First-principles data

Q: What does HSE06 give for a complex of Ga at the Si position and H in an interstitial position in α-quartz silica (charge +1, spin 1/2, about C1 symmetry, nucleus: O with 1 Si at 1.60 Å and 1 Ga at 1.74 Å, 3.01 Å from the atom with the most spin) (remark: HSE06, which gave the structure, may spread the hole too far)?
A: The smallest-magnitude principal value of the ¹⁷O hyperfine tensor is 8.16 MHz, the intermediate-magnitude principal value of the ¹⁷O hyperfine tensor is 8.37 MHz, the ¹⁷O A-tensor eigenvalue of largest magnitude is -17.6 MHz and the A_iso^core(¹⁷O) is 7.12 MHz.